Computed values

We ran r2SCAN on LaY2ScO (P4/mmm) and found that its electrons per atom (filled shells, Sc 3d) is 1.6, its band centre from the Fermi level (filled shells, Sc 3d) is -0.65 eV, its electrons per atom (filled shells, O 2p) is 4.9 and its band centre from the Fermi level (filled shells, O 2p) is -5.40 eV.
We ran r²SCAN+rVV10 on BaGaBi2 (C2/c, No. 15) (remark: metallic, and in good metals electrons carry most of the heat) and found that its bulk over shear modulus is 2.06, its longitudinal sound speed is 2.63 km/s, its transverse sound speed is 1.43 km/s, its mean sound speed is 1.59 km/s, its Debye temperature is 148 K and its minimum lattice thermal conductivity is 0.30 W/(m K).
When Hf3VRu4 (P4/mmm, No. 123) is calculated with r2SCAN, the states at Fermi level with spin-orbit coupling is 0.25 per eV per atom and the cohesive energy with spin-orbit coupling is 6.57 eV/atom.
We ran r2SCAN on Ti4Fe2In5 (P2/m, No. 10) and found that its bulk modulus is 93 GPa.
We ran r²SCAN + SOC on Ba3YSb3 (C2/c) and found that its valence spin splitting is 0.00 meV, its valence spin splitting coefficient α is 0.00 eV Å, its conduction spin splitting is 0.00 meV and its conduction spin splitting coefficient α is 0.00 eV Å.
When GaSnCl3 (R-3, No. 148) is calculated with r²SCAN+rVV10, the mean Bader basin volume (Ga) is 24.0 Å³, the mean Bader basin volume (Sn) is 26.1 Å³ and the mean Bader basin volume (Cl) is 29.9 Å³.
When V2RhIr (P4/mmm, No. 123) is calculated with r2SCAN, the formation energy is -0.49 eV/atom.
When LiC2O2 (C2/m, No. 12) is calculated with r2SCAN, the elastic constant (C11) is 112 GPa, the elastic constant (C12) is 25.2 GPa, the elastic constant (C13) is 36.2 GPa, the elastic constant (C22) is 116 GPa, the elastic constant (C23) is 35.5 GPa and the elastic constant (C33) is 62.2 GPa.
We ran r2SCAN on CuMnAsS4 (Imma) and found that its nearest neighbours (Cu–S) is 2.26 Å, its nearest neighbours (Mn–S) is 2.38 Å and its nearest neighbours (As–S) is 2.49 Å.
When CsCaCuH4 (P2_1/m, No. 11) is calculated with r2SCAN, the field gradient Vzz (Cs) is -7.81 ×10²¹ V/m², the field gradient's asymmetry (Cs) is 0.98, the quadrupole coupling size (Cs) is 0.648 MHz, the highest NQR line (Cs) is 0.124 MHz, the field gradient Vzz (Ca) is -1.46 ×10²¹ V/m² and the field gradient's asymmetry (Ca) is 0.21.
We ran r2SCAN on Li4P2O7 (P-1) and found that its distance to the next valence band is 0.00 eV.
We ran r2SCAN on Nb4Fe5Zn (P4/mmm, No. 123) and found that its electrons per atom (filled shells, Nb 4d) is 4.4, its band centre from the Fermi level (filled shells, Nb 4d) is -2.53 eV, its electrons per atom (filled shells, Fe 3d) is 6.8, its band centre from the Fermi level (filled shells, Fe 3d) is -2.09 eV, its electrons per atom (filled shells, Zn 3d) is 9.9 and its band centre from the Fermi level (filled shells, Zn 3d) is -7.35 eV.
When Pt3B2 (R-3c) is calculated with r2SCAN, the interband ε2 (0.5 eV) is 4.4, the interband ε2 (0.75 eV) is 22, the interband ε2 (1 eV) is 22, the interband ε2 (1.25 eV) is 17, the interband ε2 (1.5 eV) is 19 and the interband ε2 (2 eV) is 18.
We ran r2SCAN on CaYPd6 (P4/mmm, No. 123) and found that its electrons per atom (filled shells, Y 4d) is 1.9, its band centre from the Fermi level (filled shells, Y 4d) is -2.83 eV, its electrons per atom (filled shells, Pd 4d) is 9.4 and its band centre from the Fermi level (filled shells, Pd 4d) is -2.38 eV.
When Sc5TiRh6 (Cmmm) is calculated with r2SCAN, the absorption of a small sphere in water (400 to 700 nm) is 18 μm²/μm³ and the absorption of a small sphere in water (700 to 1350 nm) is 6.1 μm²/μm³.
When Sr3Mn2ZrO9 (P-3m1, No. 164) is calculated with r²SCAN+U, the mean Bader basin volume (Sr) is 15.5 Å³, the mean Bader basin volume (Mn) is 6.5 Å³, the mean Bader basin volume (Zr) is 9.5 Å³ and the mean Bader basin volume (O) is 12.2 Å³.
When CsSrBr3 (Pnma, No. 62) is calculated with r²SCAN+rVV10, the volume is 39.8 Å³/atom.
We ran r²SCAN+rVV10 on C4H2KN5O6 (P2_1/c, No. 14) and found that its mean Bader basin volume (K) is 19.8 Å³, its mean Bader basin volume (C) is 8.5 Å³, its mean Bader basin volume (O) is 14.8 Å³, its mean Bader basin volume (N) is 9.9 Å³ and its mean Bader basin volume (H) is 3.9 Å³.
We ran r2SCAN on Rh3IrZn4 (P4/mmm, No. 123) and found that its states at Fermi level with spin-orbit coupling is 0.56 per eV per atom and its cohesive energy with spin-orbit coupling is 3.87 eV/atom.
We ran r2SCAN on La2(CN2)NBr (Cmmm) and found that its electrons per atom (filled shells, La 5d) is 1.5, its band centre from the valence band top (filled shells, La 5d) is -2.92 eV, its electrons per atom (filled shells, La 4f) is 0.2, its band centre from the valence band top (filled shells, La 4f) is -1.69 eV, its electrons per atom (filled shells, C 2p) is 1.9 and its band centre from the valence band top (filled shells, C 2p) is -5.70 eV.
We ran r2SCAN on Li3Pd4Ge (I4/mmm, No. 139) and found that its unscreened plasma energy of free electrons is 5.33 eV, its plasmonic quality −ε1/ε2 at 633 nm is 0.41, its sunlight absorbed by an opaque piece is 34 %, its daylight through a 10 nm film is 28 %, its width of hyperbolic range is 0.00 eV and its mean interband ε2 from 800 to 2500 nm is 36.
We ran r²SCAN+rVV10 on Ba4SrLa3Te8 (R-3m, No. 166) and found that its mean interband ε2 from 800 to 2500 nm is 1.5.
We ran r2SCAN on Zr2PdIn (P4/mmm, No. 123) and found that its mean interband ε2 from 800 to 2500 nm is 35.
We ran r2SCAN on Gd3Y13O24 (P1, No. 1) and found that its magnetic moment is 0.17 μB/atom.